the reaction AlH2(Cp)* → AlH2* + (Cp)* on Al-terminated Al3Ti(110)
functional: r2SCAN+rVV10//rev-vdW-DF2
remark: this method puts whole depositions too far uphill
surface reaction energy ΔE, each adsorbate in its own cell: 0.58 eV

RuH2(PF3)2* → RuH2(PF3)* + PF3* on Al-terminated RuAl(100) with 7.4 preadsorbed Al atoms/nm², 1.07 nm² cell
functional: RPBE//rev-vdW-DF2
remark: this method puts whole depositions too far uphill
surface reaction energy ΔE, each adsorbate in its own cell: 0.15 eV

SiCH3(a) + H(a) → CH4(a) + Si(a) on Mo(110)
functional: r2SCAN+rVV10//rev-vdW-DF2
remark: not checked against measurements
surface reaction energy ΔE, each adsorbate in its own cell: 0.92 eV

H-terminated Si(100)-(2×1), one H per dimer atom, etch step (*Si)2(*SiH)SiH + F2(g) → (*Si)2(*SiH)SiF + HF(g) (F2 replacing H), 1.18 nm² cell
functional: ωB97M-V//r2SCAN+rVV10 with a CCSD(T) cluster correction
remark: not checked against measurements
energy of the separated products relative to the separated reactants: -6.76 eV
reaction energy from the separated reactants to the adsorbed products, before desorption: -7.11 eV
ΔE_des of the gaseous product: 0.36 eV

the reaction CCHC* → CHC* + C* on Rh(111) precovered with 4.0 CO per nm², 1.01 nm² cell
functional: rev-vdW-DF2
remark: not checked against measurements
surface reaction energy ΔE, each adsorbate in its own cell: 0.16 eV

reaction HF* → F* + H* on Si-terminated tetragonal MoSi2(112) precovered with 14.5 F per nm², 1.24 nm² cell
functional: optB88-vdW//rev-vdW-DF2
remark: not checked against measurements; the surface itself rearranges; an adsorbed state may be short-lived; the layer has a lower arrangement that the search missed; may include a further rebuilding of the surface
surface reaction energy ΔE, each adsorbate in its own cell: -1.05 eV

Ta(HBr)NBr3* dissociation into TaNBr3* + HBr* on the nitrogen-terminated (10-11) surface of ε-TaN
functional: optB88-vdW//rev-vdW-DF2
remark: this method puts whole depositions too far uphill
surface reaction energy ΔE, each adsorbate in its own cell: -1.00 eV

dissociation of adsorbed CHCHCHC into CCHCHC* and H* on Al-terminated θ-CuAl2(001)
functional: RPBE//rev-vdW-DF2
remark: not checked against measurements
surface reaction energy ΔE, each adsorbate in its own cell: 0.46 eV

NH3* → NH2* + H* on Ir(211)
functional: rev-vdW-DF2
remark: not checked against measurements
surface reaction energy ΔE, each adsorbate in its own cell: -0.61 eV

clean W(110) surface, reaction Ru(dmpd)2 → Ru(dmpd)* + dmpd* (Ru(dmpd)2 = bis(2,4-dimethylpentadienyl)ruthenium), 1.13 nm² cell
functional: optB88-vdW//r2SCAN+rVV10
remark: not checked against measurements
E(adsorbed products) − E(separated reactants): -4.71 eV

amorphous SiO2 with 4.1 OH/nm², reaction [C2H3O2]* + Hf(MeCp)2Me(OMe) → Me* + [C2H3O2]Hf(MeCp)2(OMe) (Hf(MeCp)2Me(OMe) = methoxo(methyl)bis(methylcyclopentadienyl)hafnium) at a full inhibitor layer of acetic acid (bound by AcOH + OH* → C2H3O2* + H2O; 3.4 per nm²), less one molecule per cell,, 1.45 nm² cell
functional: r2SCAN+rVV10
remark: not checked against measurements; one patch of a glass that a learned potential made; the slab has a lower form
E(adsorbed products) − E(separated reactants): -1.48 eV

clean (001) surface of C54-TiSi2, reaction HfCl4 → HfCl3* + Cl* at a full inhibitor layer of pyridine (bound by pyridine → C5H4N* + H*; 3.8 per nm²), less one molecule per cell,, 1.57 nm² cell
functional: optB88-vdW//r2SCAN+rVV10
remark: not checked against measurements; the slab has a lower form
E(adsorbed products) − E(separated reactants): -0.46 eV